DFT results

| Compound | Space group | Case | Method | Result |
|---|---|---|---|---|
| LiMgFeO3 | Imm2 | - | r2SCAN+U | net moment 0.00 μB/atom |
| KVO2(SO4)·H2O(11-2) slab | P21/c, no. 14 | - | r²SCAN | surface energy 0.27 J/m2 |
| ZrGeTe4 | Cmc21, no. 36 | - | r2SCAN+rVV10 | lattice thermal conductivity in r2SCAN with dispersion forces at 300 K in the best direction 7.4 W/(m K) |
| monoclinic UFeGe(001) slab | - | - | r²SCAN | work function 2.43 eV |
| Dy3CuO | Cmcm | (130) surface | r²SCAN | work function 3.07 eV |
| Ta3S4(21-30) slab | P63/m, no. 176 | - | r2SCAN+rVV10 | surface energy 1.14 J/m2 |
| NbTe3 | P21/m | - | r2SCAN+rVV10 | volume 27.4 Å³/atom |
| Cd4Al6O12S | I-43m | - | r²SCAN | bulk modulus 108 GPa |
| TbZnSn | P63/mmc | - | r²SCAN | density 8.21 g/cm³; energy above competing phases -69 meV/atom; states at Fermi level 0.15 per eV per atom |
| Tb2Co2In | Cmmm, no. 65 | - | r²SCAN | shear modulus 39 GPa; Young's modulus 100 GPa |
| wollastonite-type calcium metagermanate | - | - | r2SCANh, of the electrons alone, at long wavelengths | birefringence 0.025; refractive index 1.689 |
| ordered BiSbTe1.5Se1.5 | R3m, no. 160 | temperature: 600, bands: hse06, doping: 19 | r2SCAN's bands fitted to HSE06's (with spin-orbit coupling) | band gap of the bands used, in HSE06 with spin-orbit coupling, negative for an overlap 0.18 eV |
| Fe5Ni7 | P4/mmm, no. 123 | double counting: fixed, bands: r2scan, kelvin: 600 | r2SCAN+DMFT at 600 K with a fixed double counting | resistivity's change with a tenth of the assumed scattering rate 6 %; paramagnet's power factor at 600 K by DMFT 0.4 μW/(cm K²); paramagnet's electronic thermal conductivity at 600 K by DMFT 18.2 W/(m K) |
| ordered AlSb0.75As0.25 | I-42m, no. 121 | temperature: 300 | r²SCAN | lattice thermal conductivity in its best direction at 300 K by the Boltzmann equation in r2SCAN 42.66 W/(m K); mean lattice thermal conductivity with one isotope of each element at 300 K by the Boltzmann equation in r2SCAN 42.39 W/(m K); share of the heat-carrying phonons' scattering that is by four-phonon collisions at 300 K by the Boltzmann equation in r2SCAN 17.0 %; free path beyond which half of the heat is carried at 300 K by the Boltzmann equation in r2SCAN 345.7 nm; lattice thermal conductivity along a at 300 K by the Boltzmann equation in r2SCAN 42.66 W/(m K); lattice thermal conductivity along b at 300 K by the Boltzmann equation in r2SCAN 42.66 W/(m K) |
| BaIn2Ge2(20-21) slab | P-3m1, no. 164 | - | r2SCAN+rVV10 | surface energy 0.69 J/m2 |
| Ba2Zn2Sb3 | C2/m, no. 12 | - | r2SCAN+rVV10 | mean linear thermal expansion at 300 K in the full quasi-harmonic approximation by r2SCAN 16.2 10⁻⁶/K; share of the positive part of the expansion at 300 K that modes with a negative Grüneisen parameter cancel, by r2SCAN with dispersion forces 0.00 % |